the surface reaction CCHCH2CO(ads) + O(ads) → CCHCHCO(ads) + OH(ads) on Ru(0001) was studied in optB88-vdW//rev-vdW-DF2 (remark: not checked against measurements), where its reaction energy (each species adsorbed separately) equals 0.35 eV.
Within r2SCAN+rVV10//rev-vdW-DF2, the reaction Mo(PhEt)2* + O* → Mo(cyclo[C(CHCH3)CHCHCHCHCH])(PhEt)* + OH* on Mo(321) (PhEt: ethylbenzene) (remark: this method puts whole depositions too far uphill; close to its periodic image, so may depend on the cell's size) is found to have a reaction energy (each species adsorbed separately) of -0.09 eV.